r²SCAN+rVV10//rev-vdW-DF2 gives solid Al2(C12H18N2O2)(Me)4 (C12H18N2O2 has SMILES CC([O-])=CC(C)=NCCN=C(C)C=C(C)[O-]) (crystal of discrete molecules packed in P-1, 1 f.u. in the primitive cell) (remark: the same calculation in rev-vdW-DF2 missed its lab check on differences between like compounds) a static sublimation energy (no vibrations) of 169.0 kJ/mol and a sublimation enthalpy at 298 K of 163.9 kJ/mol.